DFT results

| formula | space group | functional | disagreement between the RPA's formation energy and the functional's [eV per atom] |
|---|---|---|---|
| Ga₄As₃P | P-43m | derived from our DFT code (r²SCAN) and from the RPA on formation and cohesion (on r²SCAN's orbitals) | 0.02 |
| chalcopyrite copper aluminum telluride | - | derived from our DFT code (r²SCAN) and from the RPA on formation and cohesion (on r²SCAN's orbitals) | 0.10 |
| chalcopyrite beryllium silicon nitride | - | derived from VASP (r²SCAN) and from the RPA on formation and cohesion (on r²SCAN's orbitals) | 0.03 |
| chalcopyrite MgSiN2 | I-42d | derived from VASP (r²SCAN) and from the RPA on formation and cohesion (on r²SCAN's orbitals) | 0.05 |
| antiperovskite AlLa₃N | - | derived from our DFT code (r²SCAN) and from the RPA on formation and cohesion (on r²SCAN's orbitals) | 0.11 |
| Ti6Pt2CN | R-3 | derived from our DFT code (r²SCAN) and from the RPA on formation and cohesion (on r²SCAN's orbitals) | 0.10 |
| GaBe₂CuSe₄ | I-4 | derived from our DFT code (r²SCAN) and from the RPA on formation and cohesion (on r²SCAN's orbitals) | 0.08 |
| ScNi2Si2 | I4/mmm | derived from VASP (r²SCAN) and from the RPA on formation and cohesion (on r²SCAN's orbitals) | 0.12 |
| rhodium monoboride | I4₁md | derived from our DFT code (r²SCAN) and from the RPA on formation and cohesion (on r²SCAN's orbitals) | 0.05 |